Task: estimate the RPBE on rescaled r²SCAN geometries result for Cu2Al3 (P-3m1) (remark: not checked against measurements).
Answer: bulk ballistic conductance per unit area along [0001] at room temperature 0.614 ×10¹⁵ S/m²

Q: What does RPBE on rescaled r²SCAN geometries give for Nb3Al (Pm-3n) (remark: not checked against measurements)?
A: The bulk ballistic conductance per unit area along [10-1] at room temperature is 0.989 ×10¹⁵ S/m².

Q: What does PBEsol + non-self-consistent spin-orbit coupling on rescaled r²SCAN geometries give for OsSi (Pm-3m) (remark: not checked against measurements)?
A: The bulk ballistic conductance per unit area along [1-21] at room temperature is 0.343 ×10¹⁵ S/m².

Q: What does PBEsol on rescaled r²SCAN geometries give for Os2Al3 (I4/mmm) (remark: not checked against measurements)?
A: The bulk ballistic conductance per unit area along [1-1-1] at room temperature is 0.310 ×10¹⁵ S/m².